DFT results

Rb2SrSn2Se4 in C2/m, I substituting for Se (7-fold site), 1 in 12 / r2SCAN+rVV10 (remark: doubtful: it includes the strain energy of another functional's geometry) / substitution energy E<sub>sub</sub>: 0.55 eV
cesium silver bismuth chloride double perovskite, Pb<sub>Ag</sub> center, sublattice concentration 1/4 / DFT-LDA (remark: doubtful) / substitution energy E<sub>sub</sub>: 0.58 eV
MnPd<sub>5</sub>As in P4/mmm, Ge<sub>As</sub> center, sublattice concentration 1/4 / r2SCAN+rVV10 / substitution energy E<sub>sub</sub>: -0.04 eV
MgCu<sub>2</sub>SiS<sub>4</sub> in Pmn2<sub>1</sub>, Sr<sub>Mg</sub> center, sublattice concentration 1/4 / WC (remark: doubtful: it includes the strain energy of another functional's geometry) / substitution energy E<sub>sub</sub>: -1.23 eV
NaPt<sub>3</sub>O<sub>4</sub> in Pm-3n, P<sub>O</sub> center, sublattice concentration 1/16 / MACE-MPA-0 (machine-learned potential) / substitution energy E<sub>sub</sub>: 1.34 eV
Cu<sub>3</sub>AsSe<sub>4</sub> in I-42m, P<sub>Cu</sub> center (site 2 of 2), sublattice concentration 1/12 / DFT-LDA (remark: doubtful: it includes the strain energy of another functional's geometry) / substitution energy E<sub>sub</sub>: 1.40 eV
Al<sub>6</sub>P<sub>2</sub>As<sub>3</sub>Sb in Pm, S<sub>P</sub> center (site 2 of 2), sublattice concentration 1/8 / DFT (PBEsol) / substitution energy E<sub>sub</sub>: 0.22 eV
ScCoBN in P4/nmm, Bi<sub>Sc</sub> center, sublattice concentration 1/8 / HSE06 hybrid DFT / substitution energy E<sub>sub</sub>: 6.90 eV
Ga2S2Te in I41md, Mn substituting for Ga, 1 in 12 / PET-OMat-S (machine-learned potential) / substitution energy E<sub>sub</sub>: 0.89 eV
SiO2 in I-42d, Au substituting for Si, 1 in 16 / DFT (PBEsol) / substitution energy E<sub>sub</sub>: 11.82 eV
Ta<sub>3</sub>Mo<sub>2</sub> in I4/mmm, Pb<sub>Mo</sub> center, sublattice concentration 1/10 / HSE06 hybrid DFT / substitution energy E<sub>sub</sub>: 1.04 eV
HfZr<sub>2</sub>N in R-3m, F<sub>N</sub> center, sublattice concentration 1/7 / DFT (PBEsol) / substitution energy E<sub>sub</sub>: 0.40 eV
LuRhSn in P31m, Cu<sub>Rh</sub> center (next to 6 Lu and 3 Sn), sublattice concentration 1/9 / PET-MAD-S 1.6 (machine-learned potential) / substitution energy E<sub>sub</sub>: 1.11 eV
RuAl6 in Cmcm, Hg substituting for Al (site 3 of 3), 1 in 24 / DFT (PBEsol) / substitution energy E<sub>sub</sub>: 0.68 eV
CsRb2MgBr5 in Immm, Ca substituting for Rb, 1 in 8 / r2SCAN+D3(BJ) (remark: doubtful) / substitution energy E<sub>sub</sub>: 1.66 eV
Au<sub>2</sub>InSn<sub>3</sub> in P-6m2, Al<sub>Sn</sub> center (site 4 of 4), sublattice concentration 1/18 / DFT (PBEsol) (remark: doubtful) / substitution energy E<sub>sub</sub>: 0.02 eV
chalcopyrite ZnGeSb<sub>2</sub>, Sn<sub>Sb</sub> center, sublattice concentration 1/16 / r2SCAN+D3(BJ)-ATM / substitution energy E<sub>sub</sub>: 0.53 eV
BaPdAuGe2 in Cmme, K substituting for Ba, 1 in 6 / r2SCAN meta-GGA / substitution energy E<sub>sub</sub>: 1.83 eV
rhombohedral perovskite potassium niobate, Rb substituting for K, 1 in 7 / PET-MAD-S 1.6 (machine-learned potential) / substitution energy E<sub>sub</sub>: 0.39 eV
SnPtS<sub>3</sub>Te in Cm, As<sub>Te</sub> center (site 1 of 2), sublattice concentration 1/4 / r2SCAN meta-GGA (remark: doubtful: it includes the strain energy of another functional's geometry) / substitution energy E<sub>sub</sub>: 0.55 eV
CsCl-type VRu, Rh<sub>V</sub> center, sublattice concentration 1/16 / HSE06 hybrid DFT / substitution energy E<sub>sub</sub>: -1.65 eV
Rb<sub>2</sub>SrCaAs<sub>2</sub> in P-4m2, Si<sub>As</sub> center, sublattice concentration 1/8 / r2SCAN+D3(BJ) (remark: doubtful: it includes the strain energy of another functional's geometry) / substitution energy E<sub>sub</sub>: 2.99 eV
Ga<sub>3</sub>Al<sub>4</sub>As<sub>2</sub>Sb<sub>5</sub> in P1, Sn<sub>Al</sub> center (site 3 of 4), sublattice concentration 1/8 / SCAN+rVV10 (remark: doubtful: it includes the strain energy of another functional's geometry) / substitution energy E<sub>sub</sub>: 1.26 eV
W2B in I4/mcm, Ir substituting for W, 1 in 16 / AM05 (remark: doubtful: it includes the strain energy of another functional's geometry) / substitution energy E<sub>sub</sub>: 0.30 eV
Mn<sub>2</sub>FeCo<sub>2</sub>Ni<sub>7</sub> in P4mm, Li<sub>Mn</sub> center (next to 12 Ni), sublattice concentration 1/8 / DFT (PBEsol) / substitution energy E<sub>sub</sub>: 0.47 eV
Cd3Hg3S4Te2 in P3m1, Bi substituting for Te (site 1 of 2), 1 in 6 / DFT (PBEsol) / substitution energy E<sub>sub</sub>: 1.06 eV
Ba<sub>5</sub>Bi<sub>2</sub>O<sub>2</sub> in P4/mmm, As<sub>Bi</sub> center (12-fold site), sublattice concentration 1/8 / r2SCAN+D3(BJ) (remark: doubtful: it includes the strain energy of another functional's geometry) / substitution energy E<sub>sub</sub>: 0.20 eV
silver tetracyanoborate in P-43m, As<sub>N</sub> center, sublattice concentration 1/16 / r2SCAN meta-GGA / substitution energy E<sub>sub</sub>: 2.20 eV
BaB2SnO6 in R-3, V substituting for Sn, 1 in 4 / HSE06 hybrid DFT (remark: doubtful: it includes the strain energy of another functional's geometry) / substitution energy E<sub>sub</sub>: -2.28 eV
Ga2TeSe in P-6m2, Cl substituting for Te, 1 in 8 / r2SCAN+D3(BJ) / substitution energy E<sub>sub</sub>: 0.15 eV
ZnSnAsSb in Cc, Pb<sub>Sn</sub> center, sublattice concentration 1/8 / DFT (PBEsol) / substitution energy E<sub>sub</sub>: 0.56 eV
Si<sub>11</sub>C in P3m1, Ge<sub>C</sub> center, sublattice concentration 1/4 / r2SCAN+SOC / substitution energy E<sub>sub</sub>: -2.65 eV